Simulation summary

When a neutral rhodium monovacancy (V_Rh) in Ca2Rh3As (R-3m, rhombohedral) (supercell size: 24 atoms, reference: pure elements) is calculated with r²SCAN, the E_form is 1.19 eV. We ran MACE-MPA-0+D3(BJ) (machine-learned potential) on the (010) surface of In5AsSb4 (Cm) (6.8 Å film) and found that its specific surface energy is 0.59 J/m2. We ran r2SCAN+rVV10 on a manganese atom occupying a niobium lattice site (Mn_Nb) in NbAs2 (C2/m, monoclinic) (site fraction 1/16) and found that its substitutional energy is 1.98 eV. We ran GGA-PBEsol on a (001) slab of PtPd4Cu4 (I4/mmm, tetragonal) (5.6 Å thick film) and found that its calculated bandgap is 0.00 eV. When a (11-20) slab of CaZrP2 (R3m, rhombohedral) (7.6 Å thick film) is calculated with HSE (remark: doubtful: it includes the strain energy of another functional's geometry), the specific surface energy is 1.06 J/m2. When a neutral Se vacancy (site 1 of 3) in Mo3VS5Se3 (Pm) (24-atom cell, from the pure elements) is calculated with r²SCAN (remark: doubtful: it includes the strain energy of another functional's geometry), the E_form is 2.68 eV. We ran r²SCAN on the (101) surface of Ca4AlSn3 (I4/mcm) (10.6 Å film) and found that its E_vac − E_CBM is 3.09 eV. When Sc substituting for Ca in CaTi2O4 (Cmcm) (1 in 6) is calculated with LDA, the DOS within ~0.4 eV of E_F is 0.459 states/eV per atom. When a (110) slab of CoPt3 (Pmmm, orthorhombic) (6.6 Å thick film) is calculated with HSE (remark: doubtful: it includes the strain energy of another functional's geometry), the specific surface energy is 1.57 J/m2. When a neutral palladium-on-silver antisite defect (Pd_Ag) in PdAg3 (P63/mmc, hexagonal) (24-site supercell) is calculated with HLE17 (remark: doubtful), the DOS within ~0.4 eV of E_F is 0.258 states/eV per atom. We ran r²SCAN on the (11-20) surface of LaYPS (R3m) (8.1 Å film) and found that its DOS within ~0.2 eV of E_F is 0.460 states/eV per atom. When a (110) slab of Cu2In2Sb (C2/m, monoclinic) (10.5 Å thick film) is calculated with HSE (remark: doubtful: it includes the strain energy of another functional's geometry), the specific surface energy is 0.20 J/m2.